Calculated properties

interface of GaAs₀.₂₅Sb₀.₇₅ with AlAs, pseudomorphic on In₀.₃₁₂₅Ga₀.₆₈₇₅As(001) by HSE06+SOC => Ec(AlAs) - Ec(GaAs₀.₂₅Sb₀.₇₅) -0.167 eV, Ev(GaAs₀.₂₅Sb₀.₇₅) - Ev(AlAs) 1.27 eV, calculated Eg(GaAs₀.₂₅Sb₀.₇₅) 0.692 eV, calculated Eg(AlAs) 1.80 eV
interface of Si₀.₄₀₆₂₅Ge₀.₅₉₃₇₅ with Si₀.₅Ge₀.₃₇₅Sn₀.₁₂₅, pseudomorphic on Si(001) by HSE06+SOC => Ec(Si₀.₅Ge₀.₃₇₅Sn₀.₁₂₅) - Ec(Si₀.₄₀₆₂₅Ge₀.₅₉₃₇₅) -0.0929 eV, Ev(Si₀.₄₀₆₂₅Ge₀.₅₉₃₇₅) - Ev(Si₀.₅Ge₀.₃₇₅Sn₀.₁₂₅) -0.168 eV, calculated Eg(Si₀.₄₀₆₂₅Ge₀.₅₉₃₇₅) 0.713 eV, calculated Eg(Si₀.₅Ge₀.₃₇₅Sn₀.₁₂₅) 0.452 eV
interface of Si₀.₄₀₆₂₅Ge₀.₅₉₃₇₅ with Si₀.₅₆₂₅Ge₀.₄₃₇₅, pseudomorphic on Si₀.₅Ge₀.₅(001) by HSE06+SOC => Ec(Si₀.₅₆₂₅Ge₀.₄₃₇₅) - Ec(Si₀.₄₀₆₂₅Ge₀.₅₉₃₇₅) -0.140 eV, Ev(Si₀.₄₀₆₂₅Ge₀.₅₉₃₇₅) - Ev(Si₀.₅₆₂₅Ge₀.₄₃₇₅) 0.140 eV, calculated Eg(Si₀.₄₀₆₂₅Ge₀.₅₉₃₇₅) 0.955 eV, calculated Eg(Si₀.₅₆₂₅Ge₀.₄₃₇₅) 0.955 eV
In0.3125Ga0.6875Sb/In0.25Al0.75As0.5Sb0.5 on In0.125Al0.875Sb(001) by HSE06+SOC => Ec(In₀.₂₅Al₀.₇₅As₀.₅Sb₀.₅) - Ec(In₀.₃₁₂₅Ga₀.₆₈₇₅Sb) 0.391 eV, Ev(In₀.₃₁₂₅Ga₀.₆₈₇₅Sb) - Ev(In₀.₂₅Al₀.₇₅As₀.₅Sb₀.₅) 0.508 eV, calculated Eg(In₀.₃₁₂₅Ga₀.₆₈₇₅Sb) 0.299 eV, calculated Eg(In₀.₂₅Al₀.₇₅As₀.₅Sb₀.₅) 1.20 eV